Simulation summary

RPBE run on carbon substituting for silicon at the Σ5 (210)[001] symmetric tilt grain boundary in fluorite NiSi2, one solute atom per 1.30 nm² (remark: not checked against measurements; the solute relaxes over 1 Å off that site) finished: segregation energy at the most stable site, relative to a substitutional site in bulk NiSi2 (negative = favorable segregation) = -2.03 eV
unimolecular rate theory on r2SCAN-D4//PBE0-D3(BJ) run on gaseous SiCl3N(C(CH3)(NCH3))(CH3), 10 Pa in 100 Pa of N2 (remark: the same calculation in ωB97M-V missed its lab check on main-group rates; faster routes may be missing) finished: base-10 logarithm of the total one-step unimolecular dissociation rate in s⁻¹ at 100 °C = -20.4, base-10 logarithm of the total one-step unimolecular dissociation rate in s⁻¹ at 200 °C = -13.4, base-10 logarithm of the total one-step unimolecular dissociation rate in s⁻¹ at 300 °C = -8.8, base-10 logarithm of the total one-step unimolecular dissociation rate in s⁻¹ at 400 °C = -5.0, T at which k_uni,tot = 0.01 s⁻¹ (one-step decomposition) = 495 °C
ωB97M-V//PBE0-D3(BJ) run on gas-phase reaction Zr(NEt2)(OMe)3 → ZrH(OMe)3 + EtN=CHMe (remark: not checked against measurements; the saddle lies below the separated products) finished: single-step enthalpy barrier at 298 K = 151.0 kJ/mol, G_TS − G_reactants at 298 K and 1 bar, single step = 157 kJ/mol, G_TS − G_reactants at 500 K and 1 bar, single step = 160 kJ/mol, G_TS − G_reactants at 700 K and 1 bar, single step = 162 kJ/mol
LAK on r2SCAN geometries run on a-In-Ga-O (cation ratio In:Ga = 1:1), In atom (bonded to 5 O; to 6 O without the defect; 3.55 Å from the defect) at interstitial H (charge -1; as H on metal; nearest metals In at 1.8 Å, Ga at 2.7 Å, In at 2.8 Å, Ga at 2.9 Å and Ga at 3.1 Å) (remark: such values missed their lab check, which had only other elements; a learned potential made the glass; usually not the lowest form at this charge) finished: ¹¹⁵In quadrupolar coupling constant C_Q = -318 MHz